{"formula": "titanium nitride", "sg": "Fm-3m", "case": "(553) facet, off-axis (111) (N termination), non-reconstructed, step termination of lowest PBEsol energy at midpoint μ, min. coordination 3 at N, nitrogen deficiency of 0.67 atoms/period after accounting for bulk and terraces", "xc": "PBEsol", "remark": "not checked against measurements", "surface energy (chemical potentials midway between the pure elements' limits) [J/m2]": 3.4}
{"formula": "Cl–H bond scission of HCl* to Cl* + H* over Cu(111)", "xc": "r2SCAN+rVV10//rev-vdW-DF2", "remark": "the same calculation in rev-vdW-DF2 missed its lab check", "forward barrier Ea,fwd, referenced to the adsorbed reactant [eV]": 0.10, "ETS relative to the gas-phase reactant [eV]": -0.15}
{"formula": "fourth intermediate in the aqueous cleavage of the Si-N bond of Si(NH2)F2-N(SiH3)2 (a cluster model of silicon nitride) by H3PO4", "case": "3 further explicit waters, etchant at 1 mol/L, associative path; at this point: adduct", "xc": "ωB97M-V/SMD//B3LYP-D4", "Wiberg index of the scissile Si–N bond to the leaving group": 0.47, "intrinsic atomic orbital (IAO) charge on the Si center [e]": 1.87, "intrinsic atomic orbital (IAO) charge of the departing nitrogen [e]": -1.10}
{"formula": "CaAuCd", "sg": "Pnma", "case": "r²SCAN geometry, b < a < c setting", "xc": "r2SCAN + Boltzmann transport with a constant mean free path", "remark": "not checked against measurements", "transverse orbital magnetoresistance ratio averaged over three axes for field times mean free path of 100 T nm [%]": 3.1, "transverse orbital magnetoresistance ratio averaged over three axes for field times mean free path of 1000 T nm [%]": 58, "orbital Δρ/ρ (B ∥ I, three-axis average, Bℓ = 100 T nm) [%]": 1.4, "orbital Δρ/ρ (B ∥ I, three-axis average, Bℓ = 1000 T nm) [%]": 20}
{"formula": "m-phase HfO2(010) film between TiN(001) contacts with 3.7 added oxygen atoms per square nanometer", "case": "N atom (bonded to 5 Ti at 2.03 to 2.22 Å; in the electrode's outer plane) in a stack", "xc": "r2SCAN", "remark": "one small model of the interface", "topological (Bader) charge of N in the ground state [e]": -1.68}
{"formula": "hydroxylated α-Al2O3(0001), with 5.1 terminal OH and 5.1 bridging OH per nm²", "case": "etch step *Al + *OH + HF(g) → *Al-F + H2O(g) (HF turning OH into H2O), simulation cell with a 1.37 nm² cross-section parallel to the surface", "xc": "RPBE//r2SCAN+rVV10", "remark": "not checked against measurements", "adsorption energy E_ads prior to reaction, with negative values for exothermic adsorption [eV]": -0.46, "reaction energy ΔE = E(separated products) − E(separated reactants) [eV]": -0.56, "E(adsorbed products) − E(separated reactants) [eV]": -0.84, "desorption energy of the gaseous reaction product [eV]": 0.28}
{"formula": "amorphous InGaZnO_x (In/Ga/Zn molar ratio 2/1/1)", "case": "Ga atom (bonded to 4 O; 3.05 Å from the defect) at interstitial H (charge -1; as a hydroxyl; nearest metals Ga at 2.5 Å, Ga at 2.6 Å, In at 2.8 Å, Ga at 3.1 Å and Ga at 3.1 Å)", "xc": "r2SCAN", "remark": "not checked against measurements; a learned potential made the glass; it may ionize in a larger cell; metals trap two of the electrons, and in HSE06 such forms are almost never as stable as charge +1; includes a lasting rearrangement of the glass; without the cell's charged background, about 0.2 eV higher per unit of positive charge; with the core hole its sign may differ", "ΔEB(Ga 1s, initial state) with respect to the pristine-film Ga average [eV]": 0.04, "initial-state chemical shift of the Ga 1s XPS binding energy from the same atom's defect-free value [eV]": -0.03}
{"formula": "amorphous In-Ga-Zn oxide (In:Ga:Zn = 4:2:3)", "case": "O atom (bonded to 1 In and 2 Ga at 1.85 to 2.19 Å), defect-free, quenched sample 5", "xc": "r2SCAN with semicore states", "remark": "such values missed their lab check; a learned potential made the glass", "C_Q(¹⁷O) [MHz]": 4.79}
{"formula": "freestanding (11-20)-oriented film of wurtzite GaN (P63mc, 10 cation layers thick)", "case": "bare slab subjected to a biaxial strain of +2%", "xc": "one-shot HSE06 on r2SCAN+rVV10 orbitals and geometries", "remark": "not checked against measurements; the k-mesh can miss a band edge", "χ (bulk CBM, two-surface average) [eV]": 3.76}
{"formula": "HfCp(NMe2)3 adsorbed on bare amorphous InGaZnO4", "case": "coverage 0.86 per nm², intact", "xc": "r2SCAN+rVV10", "remark": "one small patch, and a learned potential made the glass", "adsorbate charge state from Bader charge analysis (net charge, electron gain negative) [e]": 0.26, "vacuum level shift ΔE_vac due to adsorption [eV]": -1.30}
{"formula": "tantalum hemicarbide", "sg": "P-3m1", "case": "interstitial Cu (Cu_i) diffusion", "xc": "r2SCAN", "Bader charge on Cu at the saddle point [e]": -0.52, "magnetic moment of Cu at the transition state [Bohr magnetons]": 0.0, "transition-state relaxation volume [Å^3]": 17.0, "d_min(Cu-C) at the TS [Å]": 1.96, "d_min(Cu-Ta) at the TS [Å]": 2.16}
{"formula": "bixbyite indium oxide", "case": "Fe_In, on In bonded to 6 O at 2.18 Å on average, magnetization 3 μB per cell at charge +2 and 4 μB per cell at charge +1, not the lowest-energy form at charge +1", "xc": "HISS", "remark": "a lower electronic state was found; such barriers missed their lab check, and real ones can be far lower", "nonradiative electron capture barrier in the Marcus approximation, charge state +2 before capture [eV]": 1.05}
{"formula": "non-crystalline SiO2", "case": "one H2 molecule, guest at the saddle point in one glass model's migration bottleneck, inside a ring with 9 Si and 9 O members, centred 2.6 Å from the nearest atom before gas insertion, tightest contact H to O 2.39 Å", "xc": "r2SCAN+rVV10", "remark": "a learned potential made the glass; one of the path's saddles is unconfirmed, so the barrier may be too low", "net charge of the molecule from Bader analysis [e]": 0.00, "bond distance within the molecule [Å]": 0.743, "maximum displacement d_max of any glass atom [Å]": 0.10, "strain energy stored in the glass [eV]": 0.01}
{"formula": "Ru(0001) (clean)", "case": "band of the symmetric Ru-N stretch of NH2 bonded to two Ru (mixed with the skeletal bend at Ru bonded to N and 9 Ru; one mode per cell) at the reacting site after the step NH3 → NH2* + H* (NH3 dissociates at a bond to H), cell covering 1.0 square nanometres", "xc": "rev-vdW-DF2", "remark": "such values missed their lab check in r2SCAN+rVV10; the product may have lower forms", "harmonic frequency [cm-1]": 506}
{"formula": "surface step WOCl4* + Zn* → WOCl3* + ZnCl* on the (110) face of tungsten", "xc": "harmonic transition-state theory on optB88-vdW//rev-vdW-DF2", "remark": "the same calculation in rev-vdW-DF2 missed its lab check on barriers; only an estimate, as no saddle converged", "log10 of the forward rate coefficient in s⁻¹ per surface site at 200 °C, for unit coverages of the reactants": 13.0, "log10 of the forward rate coefficient in s⁻¹ per surface site at 300 °C, for unit coverages of the reactants": 12.9, "log10 of the forward rate coefficient in s⁻¹ per surface site at 400 °C, for unit coverages of the reactants": 12.9, "log10 kb (s⁻¹ per site, unit coverages) at 300 °C": 5.9}
{"formula": "anatase-structured TiO2", "case": "(001) film, +1% epitaxial strain, I41/amd phase, ideal anatase axes, a ≤ b", "xc": "PBEsol on r2SCAN+rVV10 geometries", "remark": "this method missed its lab check", "optical dielectric constant along the a axis": 6.89, "ε^∞_bb": 6.89, "cc component of the high-frequency dielectric tensor ε∞": 6.36}
{"formula": "an adlayer of Cp on Si-terminated tetragonal MoSi2(112)", "case": "1.24 nm² cell", "xc": "r2SCAN+rVV10//rev-vdW-DF2", "remark": "not checked against measurements; the surface itself rearranges; a forced packing, past saturation", "average formation energy per adsorbate at a coverage of 5.6 nm⁻², relative to gas-phase CH4 and H2 [eV]": 6.70}
{"formula": "diamond cubic silicon", "sg": "Fd-3m", "case": "Ge_Si-V_Si associate, charge -1, spin 3/2, about C3v symmetry, nucleus: Si with 4 Si at 2.36 to 2.37 Å, 2.37 Å from the atom with the most spin, mean of 3 alike", "xc": "DD-PBE0 on HSE06 geometries", "remark": "the ground state is unsure; rough, as it's sensitive to the k-mesh; the isotropic part lacks core polarization", "isotropic ²⁹Si hyperfine parameter A_iso [MHz]": -4.54, "anisotropic ²⁹Si hyperfine constant b (A∥ = a + 2b) [MHz]": -1.41}
{"formula": "oxygen vacancy near the a-HfO2/a-InGaZn4O7 interface", "case": "1.8 Å deep in the a-InGaZn4O7 layer measured from interface 1, bonded to 1 Ga, 1 In and 2 Zn", "xc": "TASK", "remark": "one site in one model; one charge is only metastable; the glass itself may hold the carrier; not converged with the cell's size; a lower structure may be missing; the same calculation in HSE06 missed its lab check", "ε(+2/0) − E_VBM, a-InGaZn4O7 [eV]": 2.34}
{"formula": "gas-phase reaction MgClBr → MgCl + Br", "xc": "r2SCAN-D4//PBE0-D3(BJ)", "remark": "not checked against measurements", "bond-breaking enthalpy at 298 K [kJ mol⁻¹]": 396.4}
{"formula": "gaseous MoCl2(CO)", "case": "name: carbonyldichloromolybdenum", "xc": "PBE0-D3(BJ)//ωB97X-D3(BJ)", "remark": "a ground state's spin is unsure", "relative electronic energy of the triplet (quintet = 0) [eV]": 0.09}
{"formula": "rock salt Zn0.67Mg0.33O with Be on 16.7% of the cation sites", "case": "stress-free, one quasi-random Zn24Mg16Be8O48 cell", "xc": "LDA", "remark": "the same calculation in r2SCAN+rVV10 missed its lab check", "energy relative to the wurtzite-type (B4) structure [meV per formula unit]": 139.7}
{"formula": "the reaction Mo(NH3)Cl2* → MoCl2* + NH3* on Mo/N-terminated β-Mo2N(001)", "xc": "rev-vdW-DF2", "Mo-N bond length in the transition state (breaking bond) [Å]": 2.69, "modulus of the imaginary harmonic frequency of the transition structure on a rigid slab [cm-1]": 102, "net Bader charge on the adsorbate in the activated complex [e]": -0.53, "zero-point vibrational energy correction to the forward reaction barrier [eV]": -0.07}
{"formula": "substitutional Au on the Ta site in amorphous Ta50C25N25", "case": "averaged over the different sites", "xc": "r2SCAN", "remark": "not checked against measurements; a learned potential made the glass; some hops don't start from their lowest state; some hops differ from the host atom's; only 2 sites gave a value; sites were chosen for an easy hop of the host's atom", "binding energy to a neighboring Ta vacancy (positive = attractive) [eV]": 0.08}